Computed values

According to DFT-r2SCAN, a lanthanum diselenide(1 0 0) slab [Immm, orthorhombic] (8.6 Å film) has a surface energy σ of 0.67 J/m².
At the DFT-PBEsol level, an Ag$_2$AlF$_5$(1 0 0) slab [Immm, orthorhombic] (9.2 Å film) shows a surface energy σ of 0.56 J/m².